the reaction Co(CO)3(NO)* → Co(CO)3* + NO* on Si-terminated CoSi2(111) precovered with 5.4 N per nm², 1.12 nm² cell | rev-vdW-DF2 (remark: the layer has a lower arrangement that the search missed; the barrier may be too high, as the path starts above the reactants' lowest state; the saddle has no imaginary mode on a rigid slab; the surface itself rearranges; the layer rearranges into a higher form than its reference, and a lower one may exist; may include a further rebuilding of the surface; the layer is metastable) | length of the breaking Co-N bond in the transition state 2.50 Å | net adsorbate charge at the transition state from Bader analysis -2.15 e | ΔZPE‡ (forward) -0.03 eV